Simulation summary

Experimentally, unstrained MnTe (NiAs type, P63/mmc) has a smallest direct gap of 1.3 eV (approximate). Within r²SCAN, manganese(II) telluride (P63/mmc, #194) (+2% (0001) biaxial strain, out-of-plane dimension fixed) is found to have a calculated smallest direct gap of 0.996 eV.

Within HSE06+D3, C4H8N2S2 (C2/c, #15) (under 6 GPa) is found to have a lattice constant a of 11.23 Å, a lattice constant b of 4.499 Å, a lattice constant c of 9.775 Å, a density of 2.021 g/cm³, a mean distance to the nearest neighbour of 1.216 Å and a shortest distance from S to its first shell of neighbours of 1.788 Å.

Within r²SCAN+rVV10, C14H12N2O4 (P-1, #2) (+1.6% (001) biaxial strain, out-of-plane dimension fixed) is found to have an energy relative to the unstrained cell of 0.777 meV/atom and a mean in-plane stress, positive in tension of 0.864 GPa.

Within SCAN, tellurium(VI) oxide (P6322, #182) is found to have an onset of strong absorption (10 per μm) of 3.159 eV, a reflectance at 589 nm of 15.06 %, a refractive index at 589 nm of 2.243, an extinction coefficient at 589 nm of 0.213, a refractive index at 193 nm of 2.155 and an extinction coefficient at 193 nm of 0.500.

Pb2CuWO6 (Fm-3m, #225) was studied in CHGNet 0.3.0 (machine-learned potential), where its volume equals 13.2 Å³ per atom.

Mn2IrCo2PdGa2 (P-4m2, #115) was studied in GGA-PBEsol, where its volume equals 12.7 Å³ per atom.

Within GGA-PBEsol, UPtP2 (P4/nmm) is found to have a volume of 16.4 Å³ per atom.

Au2Nb2SeS5 (Cm, #8) was studied in GGA-PBEsol, where its density of states within about 0.2 eV of the Fermi level equals 0.066 states/eV per atom.